DFT results

PBE run on Tl3Cu5O4 [C2] (remark: doubtful) finished: hole mass (harmonic mean over directions) = 1.059 m_e
PBE run on ScRuAl2O6 [R3] finished: volume = 10.1 Å³ per atom
PBEsol run on MoCd3 [Pm-3m] finished: elastic constant C44 = 76.84 GPa, Poisson's ratio (Hill average) = 0.314, longitudinal speed of sound in a polycrystal = 4.431 km/s, transverse speed of sound in a polycrystal = 2.305 km/s, elastic Debye temperature = 292.6 K
r2SCAN run on AlBiO3 [Pm-3m], on the lattice of TiBiO3 finished: calculated smallest direct gap = 2.230 eV
HSE06 run on ordered Ta0.2Nb0.8P [P-6m2] finished: calculated band gap = 0.00 eV
PBE run on Sr2ZrFeO6 [Fm-3m], uniaxially strained by +1.6% along [110], zero transverse strain finished: mean distance to the nearest neighbour = 2.099 Å, shortest distance from O to its first shell of neighbours = 1.891 Å, longest distance from O to its first shell of neighbours = 2.089 Å
PBEsol run on Si2SnGe [P31m], -2% biaxial strain in the (0001) plane finished: volume = 23.1 Å³ per atom
rVV10 run on Ge2SbAlTe5 [P3m1], at p = 6 GPa finished: volume = 26.7 Å³ per atom
PBE run on TiAl3 [Pmm2] (remark: doubtful: it includes the strain energy of another functional's geometry) finished: energy relative to the C2/m structure = -88.50 meV/atom
LDA run on NiPS4 [C2/m] finished: calculated band gap = 0.00 eV
r²SCAN+rVV10 run on SnMoSe4 [P3m1], at 4 GPa finished: volume = 21.7 Å³ per atom
MACE-MPA-0 (machine-learned potential) run on LaAgO3 [P63cm] (remark: doubtful; without LO-TO splitting) finished: highest zone-center phonon frequency = 571 cm⁻¹
MACE-MPA-0 (machine-learned potential) run on Ge2S2TeSe, atomically thin sheet, biaxial strain ε_∥ = +1.6% finished: energy relative to the unstrained cell = 5.374 meV/atom, mean in-plane stress, positive in tension = 1.430 N/m
PET-OMat-S (machine-learned potential) run on TiNbSiGe [Pmmm] (remark: without LO-TO splitting) finished: highest zone-center phonon frequency = 358 cm⁻¹
AM05 run on Zn2PH [P-6m2], at p = 6 GPa finished: volume = 14.9 Å³ per atom
MACE-MPA-0 (machine-learned potential) run on Mg4CuO5 [I4/m] finished: elastic constant C44 = 111.3 GPa
PBE run on stannite-type copper zinc tin selenide, under biaxial strain of +3% in the (001) plane (remark: doubtful) finished: mean in-plane stress, positive in tension = 1.655 GPa
PBE run on Sr2BiTaO6 [P4/mmm] finished: volume = 15.7 Å³ per atom
r2SCAN run on TiTaRuCu [F-43m], at p = 6 GPa finished: lowest optical phonon at the zone centre (negative if imaginary) = 139.3 cm⁻¹
PW91 run on HfSi2O6 [C2] finished: volume = 16.2 Å³ per atom
SCAN run on LaScB2O6 [R-3], -0.75% [11-20] uniaxial strain finished: energy relative to the unstrained cell = 0.357 meV/atom, uniaxial stress, positive in tension = -1.170 GPa
r2SCAN run on ZrSn3S8, atomically thin sheet finished: ionization potential = 6.97 eV
PBEsol run on TaRu2Co [P4/mmm] finished: density of states within about 0.2 eV of the Fermi level = 1.091 states/eV per atom, mean Fermi velocity = 3.964 10⁵ m/s, shear modulus (Hill average) = 138.1 GPa, Young's modulus (Hill average) = 358.2 GPa, elastic constant C11 = 408.4 GPa, elastic constant C12 = 224.8 GPa
r²SCAN+D4 run on CaI2 [Pnnm] finished: lowest optical phonon at the zone centre (negative if imaginary) = 34.97 cm⁻¹, mean electronic relative permittivity = 3.602, long-wavelength refractive index (mean over directions) = 1.898 [observed: CaI2 (P-3m1): refractive index 1.8 (at 410 nm)]
MACE-MPA-0 (machine-learned potential) run on Cs2HgBiCl6 [P4/mmm] finished: volume = 36.0 Å³ per atom
MACE-MPA-0 (machine-learned potential) run on ordered Sn1.5Ge0.5C [Cm] finished: lowest optical phonon at the zone centre (negative if imaginary) = 51.06 cm⁻¹
r2SCAN run on CsRbMn2O3 [Pnma] finished: net magnetic moment = 0.00 μB per atom
PBEsol run on cubic Na3PSe4 [I-43m] finished: bulk modulus = 24 GPa
PET-MAD-S 1.6 (machine-learned potential) run on InGaN2 [P3m1] (remark: without LO-TO splitting) finished: highest zone-center phonon frequency = 659 cm⁻¹
SevenNet-0 (machine-learned potential) run on HfSi3O8 [C2] finished: volume = 18.9 Å³ per atom
optB88-vdW run on ordered W0.5Mo0.5 [Ama2], +1.6% (010) biaxial strain, out-of-plane dimension fixed finished: density of states within about 0.2 eV of the Fermi level = 0.439 states/eV per atom
PBE run on Ti2TaNbN4 [P2/m], at p = 8 GPa finished: density of states within about 0.2 eV of the Fermi level = 0.425 states/eV per atom